formula & space group & case & method & remark & result \\
\hline
molybdenum mononitride (MoN) & #62 & F in an interstitial position, most stable site, F next to 3 Mo and 4 N, host N displaced off the lattice sites, F taken from HF with release of H2 & PBEsol on rescaled r²SCAN geometries & not checked against measurements; the defect's cell may have distorted, which slightly raises its energy & dissolution energy neglecting zero-point vibrations 5.10 eV; heat of solution with the ZPE correction calculated in r2SCAN 5.07 eV \\
H interstitial near the interface between Al2O3 and In-terminated InP(001) & - & 1.7 Å into the InP from interface 2, the lower cation-terminated (001) face of InP against Al2O3, bonded to 1 P at charge +1, bonded to 1 P at charge -1, Fermi level at the VBM of InP, against H2 molecules & HSE & one site in one model; its depth differs with its charge; not checked against measurements & defect formation energy in charge state -1 2.19 eV \\
hydroxylated (-111) face of monoclinic-phase HfO2 with singly coordinated OH at 2.3 nm⁻² and bridging OH at 2.3 nm⁻² & - & band of the bend of OH bonded to two Hf (mixed with the Hf-O stretch of OH bonded to two Hf; the lower in wavenumber of 2 such; one mode per cell) at the reacting site before the step O-HfCl3* + H2O → O-HfCl2(OH)* + HCl (earlier: HfCl4 binds at O-H and loses Cl as HCl), A_cell = 1.3 nm² & r²SCAN+rVV10 & - & fraction of the band's vibrational character from the assigned motion 62 % \\
a-SiO2 with a surface fluorine concentration of 4.1 at./nm² & - & etch step (*O)2SiF2 + COF2(g) → (*O)SiF3 + *OCOF (COF2 breaking the Si-O back bond; once the site has reacted with 1 HF), Si center, neighbors before reaction F (1.56 Å), F (1.57 Å), O (1.60 Å) and O (1.60 Å), scission of the 1.60 Å bond, 1.45 nm² cell & HSE06-D3(BJ)//r²SCAN+rVV10 with a ωB97M-V cluster correction & r2SCAN+rVV10 missed its lab check on barriers; one patch of a glass that a learned potential made; one site of one small amorphous model; the surface is metastable, as it has a lower form & activation energy from the adsorbed state 2.08 eV; relative TS energy (separated reactants = 0) 1.71 eV; energy barrier for the reverse reaction 2.25 eV; effective barrier (largest energy rise from an earlier to a later state along the pathway) 2.08 eV \\
AlAs & F-43m & recoiling Al atom, bonded to 4 As, 144-atom cell at 0 K, kicked along [1 1 0.17], 28° from pointing at a bonded neighbour, on a line that passes 0.5 Å from the Al atom 4.0 Å ahead, one trajectory after a recoil of 17.2 eV & PBEsol on r²SCAN geometries & not checked against measurements & total formation energy of the relaxed residual defects 4.61 eV \\
ZnEt2 adsorbed on GaN(0001), with three Cl for every four top Ga atoms & - & non-dissociative adsorption, θ = 0.95 nm⁻² & rev-vdW-DF2//r²SCAN+rVV10 & not checked against measurements; the slab has an unscreened polarization field & adsorption energy (negative if bound) -0.40 eV \\
wurtzite AlN co-doped with Sr (25% of cation sites) and Hf (25% of cation sites) & - & σ = 0, single SQS configuration, Al24Sr12Hf12N48 & r²SCAN+rVV10 & - & average bond distance of Hf to its bonded neighbors 2.059 Å \\
elementary step SiH3N(CH3)2* → SiH2N(CH3)2* + H* on the Si termination of tetragonal WSi2(112) at 14.5 nm⁻² F precoverage & - & lateral cell area: 1.24 nm² & rev-vdW-DF2 & the layer has a lower arrangement that the search missed; the surface itself rearranges; the layer rearranges into a higher form than its reference, and a lower one may exist; may include a further rebuilding of the surface & d(Si–H) at the transition state for the bond being cleaved 1.81 Å; modulus of the imaginary harmonic frequency of the transition structure on a rigid slab 765 cm-1; net adsorbate charge at the transition state from Bader analysis -0.24 e; E_ZPE(TS) − E_ZPE(IS) -0.11 eV \\